We ran HSE06 on the V_Ti defect in glassy Ti0.3333O0.6667 (mean value for the sites sampled) (remark: this method failed its lab check; a learned potential made the glass) and found that its U_eff (q = -3) is -1.20 eV.
When interstitial O in amorphous In2O3 (mean over sites) is calculated with HSE06 (remark: this method failed its lab check; a learned potential made the glass), the U_eff (q = 0) is 1.79 eV and the U_eff (q = -1) is -1.10 eV.
When I on O's site in amorphous Ga2O3 (mean over sites) is calculated with HSE06 (remark: this method failed its lab check; a learned potential made the glass; only 1 of 6 sites gave a value), the U_eff (q = 0) is -1.90 eV.
We ran HSE06 on the I_O defect in glassy Ta0.2857O0.7143 (mean value for the sites sampled) (remark: this method failed its lab check; a learned potential made the glass; only 3 of 6 sites gave a value) and found that its U_eff (q = 0) is 0.01 eV.
When the Ag_Al defect in glassy Zr0.1818Al0.1818O0.6364 (mean value for the sites sampled) is calculated with HSE06 (remark: this method failed its lab check; a learned potential made the glass; only 1 of 6 sites gave a value), the U_eff (q = 0) is 0.64 eV.
When the Pt_Al defect in glassy Al0.4O0.6 (mean value for the sites sampled) is calculated with HSE06 (remark: this method failed its lab check; a learned potential made the glass), the U_eff (q = 0) is 0.79 eV, the U_eff (q = -1) is 1.89 eV and the U_eff (q = -2) is -0.24 eV.
When the Bi_Si defect in glassy Si0.4N0.4O0.2 (mean value for the sites sampled) is calculated with HSE06 (remark: this method failed its lab check in oxides; a learned potential made the glass; only 1 of 6 sites gave a value), the U_eff (q = 0) is 0.48 eV.
We ran HSE06 on holes trapped by the film itself in glassy La0.4O0.6 (mean value for the sites sampled) (remark: this method failed its lab check; a learned potential made the glass) and found that its U_eff (q = +1) is -0.85 eV.
When the Se_N defect in glassy N0.5714Si0.4286 (mean value for the sites sampled) is calculated with HSE06 (remark: this method failed its lab check in oxides; a learned potential made the glass; only 3 of 6 sites gave a value), the U_eff (q = 0) is -0.39 eV.
We ran HSE06 on the Ag_i defect in glassy Nb0.2857O0.7143 (mean value for the sites sampled) (remark: this method failed its lab check; a learned potential made the glass; only 1 of 6 sites gave a value) and found that its U_eff (q = +2) is 0.40 eV.
We ran HSE06 on the Ga_Sc defect in glassy Sc0.4O0.6 (mean value for the sites sampled) (remark: this method failed its lab check; a learned potential made the glass) and found that its U_eff (q = -1) is -1.05 eV.
We ran HSE06 on the Re_In defect in glassy In0.1429Ga0.1429Zn0.1429O0.5714 (mean value for the sites sampled) (remark: this method failed its lab check; a learned potential made the glass; only 3 of 6 sites gave a value) and found that its U_eff (q = +1) is 0.41 eV.
We ran HSE06 on a bismuth-for-aluminum substitution in melt-quenched amorphous O-Al-Hf (25 at.% Al and 12.5 at.% Hf, balance O) (mean over sites) (remark: this method failed its lab check; a learned potential made the glass) and found that its U_eff (q = +1) is -0.11 eV and its U_eff (q = 0) is 2.95 eV.
We ran HSE06 on the Co_Si defect in glassy Si0.3636N0.1818O0.4545 (mean value for the sites sampled) (remark: this method failed its lab check in oxides; a learned potential made the glass; HSE06 spreads holes too much in silica; only 2 of 6 sites gave a value) and found that its U_eff (q = -1) is 2.15 eV.
When V on Zr's site in amorphous ZrO2 (mean over sites) is calculated with HSE06 (remark: this method failed its lab check; a learned potential made the glass), the U_eff (q = 0) is 0.90 eV and the U_eff (q = -1) is 1.56 eV.
When the B_i defect in glassy Hf0.3333O0.6667 (mean value for the sites sampled) is calculated with HSE06 (remark: this method failed its lab check; a learned potential made the glass), the U_eff (q = +2) is -1.03 eV.